Simulation summary

compound & symmetry & case & theory & remark & result \\
\hline
Mn3Rh2Se8 & C2/m & - & TM & not the ground state & maximum local spin moment 4.251 Bohr magnetons \\
In₃Ru & - & (100) thin film, around 7 Å in thickness & DFT (r2SCAN) & - & DOS within ~0.2 eV of E_F 0.490 states/eV per atom \\
Sc4Au2CuGa & R-3m & (11-20) surface, 7.0 Å film & DFT (r2SCAN) & - & average nearest-neighbor distance ⟨d_NN⟩ 2.797 angstrom; slab thickness between the outermost nuclei 5.400 angstrom; shortest interatomic distance 2.681 angstrom \\
Ba5V5O14 & P-3m1 & Ta substituting for V (site 2 of 3), 1 in 5 & DFT (LDA) & - & DOS within ~0.4 eV of E_F 0.380 states/eV per atom; spin polarisation in the vicinity of the Fermi level 46.47 %; net μ_spin per cell 4.747 Bohr magnetons; maximum local spin moment 1.476 Bohr magnetons \\
SnHfS₂Se₂ & C2, no. 5 & substitutional As on the S site (AsS) (3-fold site), 1 out of 8 & N12 & doubtful: it includes the strain energy of another functional's geometry & substitution energy E_sub 1.26 eV \\
Li₂CsSb & Pmmn, no. 59 & (100) facet, slab thickness = 14.3 Å & hybrid DFT (HSE06) & - & calculated band gap 1.59 eV \\
Sn₇Ge₆Si₃ & Pm, no. 6 & substitutional In on the Sn site (InSn) (site 1 of 7), 1 out of 14 & DFT (r2SCAN) & - & calculated E_gap (HOMO-LUMO) 0.000 eV \\
BiAs₃Se₆ & P2₁/m, no. 11 & (010) facet, slab thickness = 3.8 Å & hybrid DFT (HSE06) & - & electron affinity χ 3.68 eV \\
BiZnMg & - & neutral Mg-on-Zn antisite defect (MgZn) in a sheet, pure-element reservoirs, 24-atom supercell & DFT (LDA) & doubtful: it includes the strain energy of another functional's geometry & energy of formation -0.19 eV \\
AlCsSe₂ & Ama2, no. 40 & - & PET-MAD-S 1.6+D3(BJ) (machine-learned potential) & - & lowest optical phonon frequency at Γ (imaginary shown as negative) 28.77 1/cm \\
RuHfPb₂O₆ & I4/m, no. 87 & (100) facet, slab thickness = 5.6 Å & DFT (r2SCAN) & doubtful: the run may have ended in a false, metastable or unconverged electronic or spin state & maximum local spin moment 0.010 Bohr magnetons \\
SnGeO4 & Pmmm & (001) surface, 9.8 Å film & hybrid DFT (HSE06) & - & ionisation energy 7.83 eV \\
KCl₃ & P1̄, no. 2 & substitutional Te on the Cl site (TeCl) (4-fold site), 1 out of 24 & DFT (r2SCAN) & - & substitution energy E_sub 0.51 eV \\
RhIr₄Mo₅ & P4/mmm, no. 123 & - & r²SCAN+SOC & - & DOS within ~0.4 eV of E_F 0.581 states/eV per atom \\
W₅V₄ & I4/mmm, no. 139 & (110) facet, slab thickness = 13.0 Å & DFT (r2SCAN) & - & DOS within ~0.2 eV of E_F 0.806 states/eV per atom \\
AuSrP & I4̄m2, no. 119 & (100) facet, slab thickness = 8.6 Å & hybrid DFT (HSE06) & - & calculated band gap 0.00 eV \\
Zn₂Cd₃MgS₆ & - & (101̄0) thin film, film thickness ca. 12 Å, Miller–Bravais indices {11-20} in the hexagonal parent, Te substitution at the outermost S positions & TM & - & ionisation energy 5.96 eV \\
Al₃AgLa₃Ge₂ & P6̄2m, no. 189 & (101̄0) facet, slab thickness = 12.6 Å & HSE03 & - & DOS within ~0.2 eV of E_F 0.382 states/eV per atom \\
CdV₂Cl₆ & C2/m, no. 12 & - & rVV10 & not the ground state & lowest optical phonon frequency at Γ (imaginary shown as negative) 45.24 1/cm \\
In₃Rh₂Sc₃ & P6̄2m, no. 189 & (101̄0) facet, slab thickness = 12.8 Å & rMS-RPBEl & doubtful: it includes the strain energy of another functional's geometry & E_surf 1.53 J m⁻² \\
Ga₈Ni₄Ca & C2/m, no. 12 & substitutional Al on the Ni site (AlNi), 1 out of 8 & BEEF-vdW & - & DOS within ~0.4 eV of E_F 0.338 states/eV per atom \\
SrRuIrGa2 & I-4m2 & - & hybrid DFT (HSE06) & - & DOS within ~0.2 eV of E_F 0.496 states/eV per atom \\
ScZr4N & P-1 & - & DFT (r2SCAN) & - & DOS within ~0.4 eV of E_F 0.887 states/eV per atom \\
MgGa2SnO6 & R3 & neutral Sn-on-Mg antisite, 40-atom cell & r²SCAN50 & - & calculated max. energy gap near E_F 4.170 eV; calculated E_gap (HOMO-LUMO) 3.615 eV \\
Mg15Bi & P-6m2 & - & AM05+SOC & - & DOS within ~0.4 eV of E_F 0.440 states/eV per atom \\
Ni₂PdPt & R3̄m, no. 166 & (112̄0) facet, slab thickness = 8.0 Å & DFT (r2SCAN) & - & work function φ 4.72 eV \\
CdZnMg₂S₄ & Cm, no. 8 & - & hybrid DFT (HSE06) & doubtful: it includes the strain energy of another functional's geometry & mixing enthalpy with respect to P1 MgZnS₂ and P1 MgCdS₂ 7.535 meV/atom \\
Na2LiRhH6 & Fm-3m & (110) surface, 7.6 Å film & HSEsol & - & ionisation energy 6.17 eV \\
Ba4SrGaAl5 & P-6m2 & neutral Ba vacancy (14-fold site), 33-atom cell & DFT (r2SCAN) & - & DOS within ~0.4 eV of E_F 0.690 states/eV per atom \\
NbTe₄ & P4/mcc, no. 124 & (100) facet, slab thickness = 13.0 Å & r²SCAN+SOC & - & E_surf 0.13 J m⁻² \\
YSiO & R-3m & (11-20) surface, 5.6 Å film & HISS & - & calculated band gap 0.16 eV \\
monoclinic WO3 & P21/c & La substituting for W (site 2 of 2), 1 in 8 & SCAN+rVV10 & doubtful: the moment doesn't fit the electron count, so bands are partly filled on this k-mesh & net μ_spin per cell 1.997 Bohr magnetons; maximum local spin moment 0.771 Bohr magnetons \\